Simulation summary

Compound  Symmetry  System  Method  Remark  Result
amorphous LaAlO3 with one added Y atom  -  ground-state site in each structural model, averaged over models  r2SCAN+rVV10 on r2SCAN geometries  not checked against measurements; a learned potential made the glass; charge or spin leaves the guest in some cells  E(3+/2+) - E_VBM 3.19 eV
amorphous multicomponent oxide with In, Ga and Zn cations in a mole ratio of 3:1:2  -  O atom (bonded to 2 In and 1 Zn; 3.94 Å from the defect) at an O vacancy (charge +2; the missing O was bonded to 1 In, 2 Ga and 1 Zn; nearest metals Zn at 2.2 Å, Ga at 2.3 Å, Ga at 2.4 Å, In at 2.5 Å and Zn at 3.4 Å)  HSE06 on r2SCAN geometries  such values missed their lab check; a learned potential made the glass  ¹⁷O quadrupole coupling constant (C_Q) 4.31 MHz
GeO2 on (001)-oriented Ge  -  O atom (bonded to 1 H at 1.01 Å and 2 Ge at 1.89 to 1.98 Å; bonded to the added H; 0.6 Å into the amorphous GeO2 from the interface) at interstitial H (charge +1; 1.0 Å into the amorphous GeO2 from the interface) in a stack  HSE06 ΔSCF  atoms' shifts narrowly missed their lab check; one small model of the interface  O 1s XPS peak shift toward higher binding energy from the average position inside the amorphous GeO2 before the defect is introduced 1.60 eV
the aqueous oxidation of the Si-Ge bond of SiH(GeH3)(OH)-GeH3 (a cluster model of SiGe) by H2O2 with NH3  -  3 further explicit waters, etchant at 1 mol/L, its parts already together, multistep oxidation  ωB97M-V/SMD//B3LYP-D4  this method missed its lab check  ΔG of the reactant complex vs. separated reactants (25 °C) 20.5 kJ/mol; Gibbs free energy difference ΔG at 25 °C of transition state 1 (Si-O formation accompanied by H transfer) with respect to the sum of the isolated reactants 37.0 kJ/mol; relative Gibbs energy of the intermediate adduct (25 °C, separated reactants taken as zero) 29.1 kJ/mol; TS2 free energy at 25 °C referenced to infinitely separated reactants (Ge-O bond making, Si-Ge and O-O bond breaking, H transfer) 47.1 kJ/mol; free energy of the product complex with respect to the isolated reactants at 25 °C -431.9 kJ/mol
amorphous HfO2 film on a monolayer of MoS2  -  Hf atom (bonded to 5 O at 1.95 to 2.24 Å and 1 F at 2.18 Å; bonded to the added F; 2.3 Å into the amorphous HfO2 from the interface) at an O vacancy with added F (charge +1; 1.0 Å into the amorphous HfO2 from the interface) in a stack  PBEsol ΔSCF on HSE06+D3(BJ) geometries  atoms' shifts narrowly missed their lab check; one small model of the interface; the frozen core made Hf's shifts 21% too large in test molecules  Hf 4f XPS peak shift toward higher binding energy from the average position inside the amorphous HfO2 before the defect is introduced -0.18 eV; Hf 4f initial-state shift with respect to the average binding energy in the interior of the amorphous HfO2 without the defect -0.24 eV; core-hole screening part of the hafnium 4f XPS peak shift from the mean position inside the defect-free amorphous HfO2 layer 0.06 eV
Ni2Si  Pnma  Ar migration by the interstitial mechanism, at rest Ar takes a site of Si and pushes that atom out, in the fastest direction, along [010], under 1 bar of Ar, as if the solution stayed dilute and no compound formed  RPBE + harmonic transition-state theory on rescaled r2SCAN geometries and vibrations  not checked against measurements; the whole cell distorts with the interstitial, so it may depend much on the cell's size; the small cell strains the interstitial, raising its energy; the small cell strains the saddle, raising its energy; one hop wasn't confirmed by a DFT saddle, so a barrier may be higher; a lower path may have been missed; reaching this path from the most stable site may cost more  log₁₀[Φ/(atoms m⁻¹ s⁻¹)] at 100 °C -138.7; log₁₀[Φ/(atoms m⁻¹ s⁻¹)] at 400 °C -70.2; log₁₀[Φ/(atoms m⁻¹ s⁻¹)] at 800 °C -38.4
the gas-phase dissociation Hf(allyl)(NMe2)3⁻ → Hf(allyl)(NMe2)2 + NMe2⁻  -  -  ωB97M-V//ωB97X-D3(BJ)  not checked against measurements  reaction energy for dissociation at 0 K 3.23 eV
monoclinic HfO2  -  Nb_Hf-N_i complex, energetically preferred configuration in each charge state  DFT-HSE06  not checked against measurements  thermodynamic transition level ε(+2/0) relative to the valence band maximum at a hydrostatic volumetric strain of -1.5% 2.259 eV; thermodynamic transition level ε(+2/0) relative to the valence band maximum at a hydrostatic volumetric strain of +1.5% 2.203 eV; thermodynamic transition level ε(+2/0) relative to the valence band maximum under -2% biaxial strain in the (001) plane 2.148 eV; thermodynamic transition level ε(+2/0) relative to the valence band maximum under +2% biaxial strain in the (001) plane 2.332 eV; defect level E(+2/0) − E_v, uniaxially stressed along [100] to -1% strain 2.257 eV; defect level E(+2/0) − E_v, uniaxially stressed along [100] to +1% strain 2.186 eV
outward diffusion of B at the Cu(100) surface  -  1.7 B atoms/nm², from its most stable site up to 2.15 Å deep to that on the surface  rev-vdW-DF2  not checked against measurements; a host atom moved far off its site; metastable, as a structure with a displaced host atom lies lower  overall activation energy (no ZPE) 0.16 eV; zero-point vibrational energy (ZPVE) correction to the barrier height -0.02 eV; preexponential factor A at 300 °C 6.1e+12 s⁻¹
BAs  F-43m  under a constant hydrostatic pressure of 4 GPa, in tension along [111], other stresses relaxed, stress and strain counted from the hydrostatic state  DFT-r2SCAN  -  transverse strain along [1-10] at 15% tensile strain -0.8 %; transverse strain along [1-10] at 17.5% tensile strain -0.9 %; transverse strain along [1-10] at 20% tensile strain -0.9 %
amorphous multicomponent oxide with In, Ga and Zn cations in a mole ratio of 2:1:3  -  O atom (bonded to 2 In, 1 Ga and 1 Zn; 3.27 Å from the defect) at interstitial H (charge -1; as a hydroxyl; nearest metals In at 2.5 Å, In at 2.5 Å, Zn at 2.9 Å, In at 2.9 Å and Zn at 3.0 Å)  LAK on r2SCAN geometries  such values missed their lab check; a learned potential made the glass; metals trap two of the electrons, and in HSE06 such forms are almost never as stable as charge +1; includes a lasting rearrangement of the glass  ¹⁷O quadrupole coupling constant (C_Q) -1.79 MHz
decomposition of HF* to F* and H* on the (110) surface of Al3Ti, Al-terminated and precovered with 15.0 F per nm²  -  1.4 nm² surface supercell  harmonic transition-state theory on optB88-vdW//rev-vdW-DF2  the same calculation in rev-vdW-DF2 missed its lab check on clean surfaces' barriers; the surface itself rearranges; the layer rearranges into a lower form than its reference; the layer has a lower arrangement that the search missed; the barrier may be too high, as the path starts above the reactants' lowest state; counts from the reactant's rearranged layer; the top may be too high, as its layer is in a higher form than the reactant's; may include a further rebuilding of the surface; a lower path, on which other bonds change too, may exist; the saddle is mainly another motion than the bond's breaking  log10 k_f(200 °C) in s⁻¹ -4.8; log10 k_f(300 °C) in s⁻¹ -2.0; log10 k_f(400 °C) in s⁻¹ -0.1